DFT results

Formula; Symmetry; Case; Functional; Result
Ca2YIrO6; P21/c; (001) surface, ending in O over 2 Ca; r2SCAN; vacuum work function 3.29 eV
InGeTe3; P-31m; iodine incorporated on the tellurium sublattice; HSE06; "(1+/0) level relative to the valence band maximum 1.04 eV; donor ionization energy (1+/0) 0.01 eV"